1. cubic perovskite BaMoO3 in #221, La atom occupying a Ba lattice site, sublattice concentration 1/8: HSE06 hybrid DFT (remark: doubtful: it includes the strain energy of another functional's geometry) substitution energy -0.27 eV
2. C8Si5Ta3 in #6, Ga atom occupying a Si lattice site (site 4 of 5), sublattice concentration 1/10: r2SCAN+SOC (remark: doubtful: it includes the strain energy of another functional's geometry) substitution energy 0.23 eV
3. ordered In0.875Ga0.125As0.5Sb0.5 in #6, Te atom occupying an As lattice site (site 4 of 4), sublattice concentration 1/8: r2SCAN+D3(BJ)-ATM (remark: doubtful) substitution energy 0.17 eV
4. ordered AgTe0.5S0.5 in #1, Zn atom occupying an Ag lattice site (site 3 of 4), sublattice concentration 1/16: r2SCAN meta-GGA (remark: doubtful: it includes the strain energy of another functional's geometry) substitution energy -0.18 eV
5. ordered InTe0.25Se0.5S0.25 in #6, Sn atom occupying an In lattice site (site 4 of 8), sublattice concentration 1/16: optPBE-vdW substitution energy 0.97 eV
6. 1T-platinum diselenide, Li atom occupying a Pt lattice site, sublattice concentration 1/9: r2SCAN meta-GGA (remark: doubtful: it includes the strain energy of another functional's geometry) substitution energy 0.61 eV
7. AuPd2Si4 in #166, Al atom occupying a Si lattice site (7-fold site), sublattice concentration 1/28: AM05 (remark: doubtful: it includes the strain energy of another functional's geometry) substitution energy -0.47 eV
8. ordered In0.75Al0.25As0.5Sb0.5 in #25, Sn atom occupying an As lattice site (next to 4 In), sublattice concentration 1/8: PET-MAD-S 1.6+D3(BJ) (machine-learned potential) substitution energy 1.30 eV
9. ordered AlP0.5As0.5 in #21, Ge atom occupying an As lattice site (site 1 of 2), sublattice concentration 1/12: HSE06 hybrid DFT (remark: doubtful: it includes the strain energy of another functional's geometry) substitution energy 2.72 eV
10. Bi3Sb2ScTe9 in #156, Pb atom occupying a Bi lattice site (site 3 of 3), sublattice concentration 1/9: DFT-LDA (remark: doubtful: it includes the strain energy of another functional's geometry) substitution energy -0.11 eV
11. Heusler TiCo2Al in Fm-3m, Hf substituting for Co, 1 in 16: r2SCAN meta-GGA (remark: doubtful) substitution energy 2.87 eV
12. orthorhombic calcium zirconate, Au atom occupying a Zr lattice site, sublattice concentration 1/8: MACE-MPA-0 (machine-learned potential) substitution energy 10.90 eV
13. Cu3Au-type Pd3Sn, Rh atom occupying a Pd lattice site, sublattice concentration 1/24: DFT (PBEsol) (remark: doubtful) substitution energy 0.58 eV
14. C14 Fe2Hf in #194, Nb atom occupying a Hf lattice site, sublattice concentration 1/12: r2SCAN meta-GGA (remark: doubtful: it includes the strain energy of another functional's geometry) substitution energy 0.78 eV
15. molybdenum dioxide in #160, Se atom occupying an O lattice site (site 1 of 2), sublattice concentration 1/24: r2SCAN+D3(BJ) substitution energy 2.63 eV
16. cubic perovskite thallium manganese chloride, I atom occupying a Cl lattice site, sublattice concentration 1/18: r2SCAN meta-GGA substitution energy 1.31 eV
17. CsGaSe2 in C2/c, Sn substituting for Ga, 1 in 8: WC (remark: doubtful: it includes the strain energy of another functional's geometry) substitution energy 1.40 eV
18. N4Y3Zr2 in #164, W atom occupying a Zr lattice site, sublattice concentration 1/8: r2SCAN meta-GGA substitution energy 3.97 eV
19. TiPt4S3Se7 in P3m1, As substituting for S (site 1 of 3), 1 in 9: r2SCAN+D3(BJ) substitution energy 0.50 eV
20. In4AlPAs4 in I-4m2, Zn substituting for In (next to 2 As and 2 P), 1 in 12: r2SCAN meta-GGA substitution energy 0.80 eV
21. AuCaO6Pt2 in #12, Cl atom occupying an O lattice site (3-fold site), sublattice concentration 1/18: HSE06 hybrid DFT (remark: doubtful: it includes the strain energy of another functional's geometry) substitution energy 1.86 eV
22. Ag2AsS4Zn in #82, Ge atom occupying an As lattice site, sublattice concentration 1/4: DFT (PBEsol) substitution energy -1.54 eV
23. Bi2In2Sn in #12, Mg atom occupying an In lattice site (2-fold site), sublattice concentration 1/12: BEEF-vdW (remark: doubtful: it includes the strain energy of another functional's geometry) substitution energy -0.09 eV
24. CuGeSc in #157, Sn atom occupying a Ge lattice site (next to 3 Cu and 6 Sc), sublattice concentration 1/9: rMS-RPBEl (remark: doubtful: it includes the strain energy of another functional's geometry) substitution energy 0.82 eV
25. Au3BiMg2 in #123, As atom occupying a Bi lattice site, sublattice concentration 1/4: DFT (PBEsol) substitution energy 0.54 eV
26. molybdenum mononitride in #194, Zr atom occupying a Mo lattice site (site 1 of 2), sublattice concentration 1/36: r2SCAN+SOC (remark: doubtful) substitution energy -2.37 eV
27. ordered Mg0.5Zn0.5S in #33, Se atom occupying a S lattice site (site 2 of 2), sublattice concentration 1/16: SevenNet-0 (machine-learned potential) substitution energy 0.29 eV
28. AgCuIn8Ni2 in #89, Au atom occupying a Ni lattice site (site 2 of 2), sublattice concentration 1/4: DFT (PBEsol) substitution energy -0.06 eV
29. O7Sn2Sr3 in #63, Ag atom occupying a Sr lattice site (8-fold site), sublattice concentration 1/6: HSE06 hybrid DFT (remark: doubtful: it includes the strain energy of another functional's geometry) substitution energy 7.39 eV
30. HfNTa2 in #129, Sn atom occupying a Hf lattice site, sublattice concentration 1/8: DFT-LDA (remark: doubtful: it includes the strain energy of another functional's geometry) substitution energy 5.73 eV
31. Ta3Nb3W2C4 in P3m1, Pb substituting for Ta (site 2 of 3), 1 in 12: MACE-MPA-0 (machine-learned potential) substitution energy 3.30 eV
32. Al3C in #166, Ga atom occupying an Al lattice site (12-fold site), sublattice concentration 1/21: HSE06 hybrid DFT (remark: doubtful: it includes the strain energy of another functional's geometry) substitution energy -0.14 eV